Simulation summary

With r²SCAN, we obtain for GaSb (space group F-43m) (uniaxial tension along [100] superimposed on a constant hydrostatic tensile stress of 2 GPa, other stress components relaxed, stress and strain relative to the hydrostatic state) a separation of the gallium–antimony neighbours most extended by the load at 27.5% applied tensile strain of 2.899 Å, a separation of the gallium–antimony neighbours most extended by the load at 30% applied tensile strain of 2.920 Å, a separation of the gallium–antimony neighbours most extended by the load at 32.5% applied tensile strain of 2.939 Å and a separation of the gallium–antimony neighbours most extended by the load at 35% applied tensile strain of 2.950 Å.